Ni₅Li₄Ga(110) surface (P4/m), t_film = 17.5 Å / PBE / average nearest-neighbor distance 2.451 Å / z_max − z_min of the slab's atomic positions 17.52 Å / minimum atomic pair distance r_min 2.379 Å
CoTi, slab model of the (110) surface, thickness ~8 Å, Zr replacing the outermost Ti atoms / PBEsol / average nearest-neighbor distance 2.466 Å / vertical distance between the top and bottom atoms 6.772 Å / minimum distance d_min from a substitution site to any atom in the rest of the slab 2.585 Å
molybdenum(111) surface, t_film = 4.5 Å / PBEsol / average nearest-neighbor distance 2.451 Å / z_max − z_min of the slab's atomic positions 3.096 Å / minimum atomic pair distance r_min 2.390 Å
nickel oxide(110) surface (Fm3̄m), t_film = 7.2 Å / LDA (remark: doubtful) / average nearest-neighbor distance 1.943 Å / z_max − z_min of the slab's atomic positions 5.693 Å / minimum atomic pair distance r_min 1.870 Å
Ge₂N₂O(110) surface (Cmc2₁), t_film = 9.8 Å / r²SCAN / average nearest-neighbor distance 1.772 Å / z_max − z_min of the slab's atomic positions 8.231 Å / minimum atomic pair distance r_min 1.722 Å
Heusler Co₂FeSi(110) surface, t_film = 5.9 Å / PBEsol / average nearest-neighbor distance 2.365 Å / z_max − z_min of the slab's atomic positions 4.046 Å / minimum atomic pair distance r_min 2.317 Å
NaMnSb (P4/nmm), (100) surface, 6.5 Å film / PBEsol (remark: not the ground state) / average nearest-neighbor distance 2.721 Å / z_max − z_min of the slab's atomic positions 4.411 Å / minimum atomic pair distance r_min 2.559 Å
ordered Ga₀.₂Al₀.₈As(100) surface (Imm2), t_film = 8.0 Å / PBEsol / average nearest-neighbor distance 2.441 Å / z_max − z_min of the slab's atomic positions 6.546 Å / minimum atomic pair distance r_min 2.429 Å